[r2SCAN+SOC] AgAl5GaSr [P4mm]: volume = 20.2 Å³ per atom
[GGA-PBEsol] HfMg2Pb [P4/mmm]: volume = 21.4 Å³ per atom
[r2SCAN+rVV10] CdCu6O12Sn4Zn [I4mm]: volume = 14.3 Å³ per atom
[HSE] BaCoO5Ta [C2/c]: volume = 14.4 Å³ per atom
[PET-OMat-S (machine-learned potential)] CsGdSe2 [R-3m]: volume = 33.9 Å³ per atom
[GGA-PBEsol] HfN8Sc6Ti3 [Cm]: volume = 11.9 Å³ per atom
[WC] InGaS3 [Cc]: volume = 23.5 Å³ per atom
[r²SCAN] InPtTi [P-62m]: volume = 17.6 Å³ per atom